compound	space group	method	result
Rb4LuSbCl12	P4/mmm	HSE06	calculated SOC-corrected band gap 2.30 eV
Y2CS	R-3m	r2SCAN	band gap pressure coefficient -27.7 meV/GPa; calculated slope of E_g versus the natural logarithm of volume 3.04 eV; calculated direct-gap volume deformation potential a_V 3.19 eV; bulk modulus 110 GPa
La5MgAl3	P63/mcm	r2SCAN	calculated bandgap energy 0.00 eV
CuSeO4	C2/c	r2SCAN	Pugh's ratio B/G 1.44; speed of sound (longitudinal) 3.46 km/s; shear-wave speed c_s 2.08 km/s; average sound speed v_avg 2.30 km/s; Debye temp. 282 K; minimum lattice thermal conductivity 0.72 W m⁻¹ K⁻¹
PbYF7	P21	r2SCAN	mean atomic volume 15.5 A^3/atom
TiNbIn2	P4/mmm	r2SCAN	mean net atomic charge of Ti from Bader analysis 1.01 e; mean net atomic charge of Nb from Bader analysis 0.20 e; mean net atomic charge of In from Bader analysis -0.61 e
BaNiAtO6	C2	r²SCAN+U	electron effective mass m_n* (density of states) 2.5 mₑ; electron effective density of states (Nc) at 300 K 9.8e+19 cm⁻³; energy separation to the next conduction band of the same spin 0.57 eV; energy offset to the CBM of the other spin channel 0.23 eV; effective mass of holes 5.8 mₑ; density of states effective mass of holes 4.2 mₑ
LiIrF6	R-3	r2SCAN	highest spin moment in any atom-centred sphere 0.90 Bohr magnetons